When MgGa2TeO6 in C2/c, No. 15 (for T = 300 K) is calculated with r²SCAN, the lattice thermal conductivity within one 100 nm grain (a) is 4.4 W/(m K), the lattice thermal conductivity within one 100 nm grain (b) is 3.7 W/(m K) and the lattice thermal conductivity within one 100 nm grain (c) is 6.1 W/(m K).
We ran r²SCAN on MgPdPt2O6 in Cmmm, No. 65 (for T = 300 K) and found that its lattice thermal conductivity within one 100 nm grain (a) is 12 W/(m K), its lattice thermal conductivity within one 100 nm grain (b) is 9.5 W/(m K) and its lattice thermal conductivity within one 100 nm grain (c) is 20 W/(m K).
We ran r2SCAN+rVV10 on BeI2 in I41/acd, No. 142 (for T = 300 K) and found that its lattice thermal conductivity within one 100 nm grain (a) is 0.52 W/(m K), its lattice thermal conductivity within one 100 nm grain (b) is 0.52 W/(m K) and its lattice thermal conductivity within one 100 nm grain (c) is 0.73 W/(m K).
When CaTa2O6 in C2/m, No. 12 (for T = 600 K) is calculated with r²SCAN, the lattice thermal conductivity within one 100 nm grain (a) is 2.5 W/(m K), the lattice thermal conductivity within one 100 nm grain (b) is 4.8 W/(m K) and the lattice thermal conductivity within one 100 nm grain (c) is 1.9 W/(m K).
We ran r2SCAN+rVV10 on Zr2SeS3 in C2/m, No. 12 (for T = 300 K) and found that its lattice thermal conductivity within one 100 nm grain (a) is 2.7 W/(m K), its lattice thermal conductivity within one 100 nm grain (b) is 6.3 W/(m K) and its lattice thermal conductivity within one 100 nm grain (c) is 5.2 W/(m K).
When Sr3BiAlO6 in P21/c, No. 14 (for T = 600 K) is calculated with r²SCAN, the lattice thermal conductivity within one 100 nm grain (a) is 2.0 W/(m K), the lattice thermal conductivity within one 100 nm grain (b) is 1.1 W/(m K) and the lattice thermal conductivity within one 100 nm grain (c) is 2.0 W/(m K).
When Li6ZnO4 in P42/nmc, No. 137 (for T = 300 K) is calculated with r²SCAN, the lattice thermal conductivity within one 100 nm grain (a) is 4.2 W/(m K), the lattice thermal conductivity within one 100 nm grain (b) is 4.2 W/(m K) and the lattice thermal conductivity within one 100 nm grain (c) is 4.6 W/(m K).
When RhSbO4 in P21/c, No. 14 (for T = 300 K) is calculated with r²SCAN, the lattice thermal conductivity within one 100 nm grain (a) is 14 W/(m K), the lattice thermal conductivity within one 100 nm grain (b) is 12 W/(m K) and the lattice thermal conductivity within one 100 nm grain (c) is 16 W/(m K).